First-principles data

ωB97M(2)//PBE0-D3(BJ) run on gas-phase reaction Ag(hfac)(vtms) → Ag(hfac) + SiMe3(vinyl), hfac: hexafluoroacetylacetonato, vtms: vinyltrimethylsilane (remark: not checked against measurements) finished: BDE_298 = 134.4 kJ mol⁻¹